formula  space group  case  theory  heat of formation [eV per atom]  experiment
Cs$_{4}$Ag$_{2}$VPS$_{8}$  P1  -  HSEsol  -0.98  -
YScZrO5  P-1  -  r²SCAN  -3.81  -
titanium chromium manganese carbide (TiCrMnC)  P4/nmm  -  PBEsol  -0.38  -
magnesium boride (Mg$_{7}$B)  C2/m  -  r²SCAN  0.05  -
Sn$_{2}$GeSi  C2/c  -  r²SCAN  0.04  -
titanium vanadium oxide (Ti$_{2}$VO$_{5}$)  Cc  -  r2SCAN+U  -3.02  -
RbPt2S3  P-3m1  -  HSEsol  -0.85  -
GaGeBi$_{2}$  P$\bar{3}$m1  -  r2SCAN+rVV10  0.06  -
ZnSbCl$_{7}$  P2$_{1}$/c  -  r2SCAN+rVV10  -1.07  -
Ba2Sr2BeO5  Pmc21  -  r²SCAN  -2.89  -
Fe$_{2}$GeO$_{5}$  Pbam  -  r2SCAN+U  -1.72  -
barium cobalt platinum oxide (BaCoPtO$_{4}$)  Pmmn  -  r2SCAN+U  -1.60  -
Mn$_{4}$B$_{6}$O$_{12}$Te  I$\bar{4}$3m  -  r2SCAN+U  -2.34  -
Te$_{4}$S$_{2}$  C2/m  -  r2SCAN+rVV10  0.07  -
zinc beryllium nitride (ZnBe$_{2}$N$_{2}$)  R$\bar{3}$m  -  r²SCAN  -0.71  -
nickel aluminum germanide (NiAlGe$_{2}$)  Cmce  -  r²SCAN  -0.13  -
cubic GaAs  -  -  r²SCAN  -0.45  formation enthalpy -74.1 kJ/mol (zincblende, 298.15 K)
Co$_{2}$Sb$_{2}$Se$_{5}$  Pmc2$_{1}$  no spin  r2SCAN+rVV10  -0.22  -
silver aluminum germanide (Ag$_{3}$AlGe$_{2}$)  P2$_{1}$/m  -  r²SCAN  0.02  -
manganese hafnium molybdenum nitride (Mn$_{2}$Hf$_{3}$MoN$_{3}$)  P4/nmm  -  r²SCAN  -1.28  -
niobium vanadium nitride (Nb$_{4}$VN$_{6}$)  P6$_{3}$22  -  r²SCAN  -1.26  -
intermetallic TaAl  Fd$\bar{3}$m  -  r2SCAN+rVV10  0.02  TaAl (phase not stated): formation enthalpy -19.2 kcal/mol (298 K)
GaSiBO$_{5}$  Cmcm  -  r²SCAN  -2.40  -
copper rhodium sulfide (CuRhS$_{2}$)  P3m1  -  r²SCAN  -0.41  -